Formula  Space group  Case  Theory  Work function φ [eV]
Lu5Si3C  P63/mcm  (10-11) surface  r2SCAN  2.98
(01-15)-oriented rhombohedral Tm4N3S surface  R-3m  -  r2SCAN  3.04
(041)-oriented orthorhombic La3Pt2Si3 surface  Cmcm  -  r2SCAN  3.11
(121)-oriented tetragonal AuZn4 surface  I4/m  -  r2SCAN  4.55
(113)-oriented triclinic Zr13Zn2 surface  P-1  -  r2SCAN  3.75
(100)-oriented monoclinic La2Pt4B surface  P21/m  -  r2SCAN  3.65
(110)-oriented cubic LiMgPdGa surface  F-43m  -  r2SCAN+rVV10  3.72
(221)-oriented cubic W3Cr surface  Fm-3m  -  r2SCAN  4.28
(100)-oriented tetragonal Dy5Hg2Sn surface  I4/mcm  -  r2SCAN  3.30
(01-12)-oriented rhombohedral ordered Hg0.5Cd1.5Pb surface  R-3m  -  r2SCAN  3.95
(110)-oriented tetragonal TiPt2Cu surface  I4/mmm  -  r2SCAN+rVV10  4.61
YCoNi  Imma  (011) surface  r2SCAN  2.93
(11-1)-oriented monoclinic Cu2MoBr6 surface  C2/m  -  r2SCAN+rVV10  6.02
NbGaSi  Cmcm  (111) surface  r2SCAN  4.26
Ti3PtC  Cmcm  (011) surface  r2SCAN  3.95
(121)-oriented orthorhombic Dy2Ni3Si5 surface  Ibam  no spin  r2SCAN  3.27
(110)-oriented tetragonal InSb2Te surface  P4/mmm  -  r2SCAN+rVV10  4.28
DyTaN2  Pnma  (112) surface  r2SCAN  3.62
(210)-oriented cubic TiNbTc2 surface  Fm-3m  -  r2SCAN+rVV10  4.08
(211)-oriented cubic HoGa surface  Pm-3m  -  r2SCAN  3.15
(001)-oriented triclinic Mn4Rh3Ga2 surface  P-1  -  r2SCAN  4.17
(001)-oriented tetragonal V2Ru3In surface  P4/mmm  -  r2SCAN  3.97
(111)-oriented tetragonal Hf2ZrGe2 surface  P4/mbm  -  r2SCAN  4.16
Cu6Sn5  C2/c  (112) surface  r2SCAN  4.42